First-principles data

VMoC (space group Pna21), O as a dilute alloying solute by r2SCAN -> ΔH_sol(O on C site) -2.00 eV, C-site substitutional solution enthalpy of O at solute saturation 1.83 eV, O_C defect relaxation volume ΔV_rel -0.5 Å3
π-GeS (space group P213) by r²SCAN+rVV10 -> modulus of rigidity 19 GPa, Young's modulus 47 GPa
BaRu2P2 (space group I4/mmm) by r2SCAN -> computed band gap 0.00 eV
PtTlPb (space group P4/nmm), (201) surface by r²SCAN+rVV10 -> surface energy per unit area 0.74 J m⁻²
LaZr2N3 (space group Immm) by PBEsol -> ΔHf -1.70 eV/atom
bismuthinite (Bi2S3) (space group Pnma), (100) surface by r²SCAN+rVV10 -> surface energy per unit area 0.30 J m⁻²
corundum-type V2O3 (space group R-3c) by r2SCAN (remark: the magnetic order is undecided) -> net spin moment 0.00 μ_B/atom
Ba5Bi6TeCl30 (space group C2) by HSEsol -> net spin moment 0.00 μ_B/atom
Li4CoFe3O8 (space group Pmma) by r²SCAN+U -> net spin moment 1.19 μ_B/atom
LuI2 (space group P-3m1) by r²SCAN+D4 -> K0 19 GPa
HgSi2O4 (space group F-43m) by r2SCAN -> K0 159 GPa
KTlBa5Nb8O26 (space group P2) by r2SCAN -> net spin moment 0.00 μ_B/atom